gaseous SeOBr2 (name: dibromooxoselenium) was studied in binary-encounter-Bethe (BEB) theory on G0W0 levels//ωB97X-D3(BJ) (remark: not checked against measurements), where its total cross section for ionization by electron impact at 100 eV equals 12.9 Å², its total cross section for ionization by electron impact at 200 eV equals 9.91 Å², its total cross section for ionization by electron impact at 500 eV equals 5.68 Å² and its total cross section for ionization by electron impact at 1000 eV equals 3.40 Å².